DFT results

polar orthorhombic (Pca21) Hf0.75Zr0.25O2 with Sr on 6.25% of the cation sites and compensating vacancies on 3.12% of the O sites, zero stress, single Hf23Zr7Sr2O62 SQS cell, homogeneous polarization switching with polar and spacer layers interchanged; r2SCAN+rVV10; mean travel of the anions relative to the cations: 0.509 Å; effective charge of an anion over its travel: -1.96 e
N replacing O near the interface of SiO2 on the polar Al0.25Ga0.75N surfaces, depth 2.5 Å in a-SiO2 from interface 2 with the N face (000-1) of Al0.25Ga0.75N, site with 2 Si neighbours; r2SCAN meta-GGA (remark: one site in one model; includes a wider rearrangement of the stack; not converged with the cell's size; the same calculation in HSE06 missed its lab check); effective correlation energy U (charge +1): 0.41 eV
HfO2(-111) (monoclinic, clean surface), N atom (in C9H17HfN2; bonded to 2 C and Hf, and to Hf of the surface; one of 2 alike) of the adsorbed product of the step HfCp(NMe2)3 → Hf(C5H5)(NMe2)2* + NMe2*, adsorbate coverage of 0.76 per nm²; HSE06 ΔSCF on r2SCAN+rVV10 geometries (remark: not checked against measurements; the product may have lower forms); core-level N 1s binding-energy shift (relative to N bonded to 2 C and Hf in gaseous HfCp(NMe2)3, a mean over 3 such atoms): 0.52 eV
Pt (space group Fm-3m), S bound to a monovacancy, nearest neighbors of S: 8 Pt; RPBE on rescaled r2SCAN geometries (remark: not checked against measurements; run without spin, though r2SCAN would give the crystal moments; the small cell strains the interstitial, raising its energy); binding energy of interstitial S to the vacancy (positive if they attract, without zero-point energy): 1.80 eV; binding energy of interstitial S to the vacancy (positive if they attract, with zero-point energy from r2SCAN): 1.84 eV
amorphous Ga-Zn oxide (Ga:Zn = 1:2), O atom (bonded to 2 Ga and 2 Zn; to 2 Ga and 1 Zn without the defect; 3.93 Å from the defect) at interstitial H (charge -1; as a hydroxyl; nearest metals Ga at 2.4 Å, Zn at 2.5 Å, Zn at 2.5 Å, Zn at 2.7 Å and Zn at 2.7 Å); r2SCAN meta-GGA (remark: not checked against measurements; a learned potential made the glass; metals trap two of the electrons, and in HSE06 such forms are almost never as stable as charge +1; includes a lasting rearrangement of the glass; without the cell's charged background, about 0.2 eV higher per unit of positive charge; with the core hole its sign may differ); initial-state O 1s binding-energy shift (relative to its element's mean in the defect-free film): 0.76 eV; initial-state O 1s binding-energy shift (relative to the same atom without the defect): 0.28 eV
ScAl3 (space group Pm-3m), Br_{i} diffusion, resting configuration: Br substitutes for Al and expels it, in Br2 gas at 1 bar, ideal dilute solution without compound formation; RPBE + harmonic transition-state theory on rescaled r2SCAN geometries and vibrations (remark: not checked against measurements; the small cell strains the saddle, raising its energy); log10 of the permeability in atoms/(m s) (100 °C): -58.2; log10 of the permeability in atoms/(m s) (400 °C): -24.5; log10 of the permeability in atoms/(m s) (800 °C): -8.8
amorphous C96H54 (a-C:H, [H] = 36 at.%), reaction C=C + HBr → C(Br)-CH of one molecule with one C=C bond, at one 1.34 Å bond picked for a low transition state, with the attacked C bonded to 3 C, and the double bond's other C to 1 H and 2 C at angles of 119° and 126° to the bond; PBE0-D3(BJ) on r2SCAN+rVV10 geometries (remark: the same calculation in r2SCAN+rVV10 missed its lab check on reaction energies; the glass is a bond-switching model); reaction energy (from the free gas and the empty glass, negative if favourable): -0.61 eV
amorphous In-Zn oxide (In:Zn = 1:2), O atom (bonded to 4 Zn; 3.03 Å from the defect) at two interstitial H from a split H2 (charge 0; as one H on metal and a hydroxyl; the metals nearest to either H are Zn at 1.6 Å, Zn at 2.4 Å, Zn at 2.4 Å, Zn at 2.5 Å and In at 2.6 Å); LAK on r2SCAN geometries (remark: such values missed their lab check; a learned potential made the glass); quadrupole coupling C_Q of ¹⁷O: 2.10 MHz